DFT results

[DFT-r2SCAN] Cu3IrO5 in P-1: maximum local magnetic moment = 0.59 μB, magnetisation μ0M = 0.00 T, energetic preference for ferromagnetism over the lowest-lying alternative ordering = -9 meV per magnetic atom
[DFT-r2SCAN] Zn3ZrO5 in Cmcm: ρ = 6.59 g cm⁻³, ΔE vs. competing phases = 148 meV atom⁻¹, cohesive energy Ec = 4.89 eV/atom
[r²SCAN+U] Lu2CuO4 in I4/mmm: heat of formation = -2.97 eV/atom
[DFT-r2SCAN] Zn3TiO5 in Pca21: ρ = 5.23 g cm⁻³, ΔE vs. competing phases = 24 meV atom⁻¹, cohesive energy Ec = 4.77 eV/atom
[DFT-r2SCAN] La2Pd3Ge in R-3m: ρ = 9.25 g cm⁻³, ΔE vs. competing phases = 134 meV atom⁻¹, cohesive energy Ec = 4.81 eV/atom, electronic DOS g(EF) = 0.66 per eV per atom
[r²SCAN+U] NiSeO3 in Pnma: net magnetization = 0.00 μ_B/atom
[r²SCAN+rVV10] GeSi2Se6 in P-31m: net magnetization = 0.00 μ_B/atom
[DFT-r2SCAN] Ca5GeP2 in C2: ρ = 2.60 g cm⁻³, ΔE vs. competing phases = 22 meV atom⁻¹, cohesive energy Ec = 3.72 eV/atom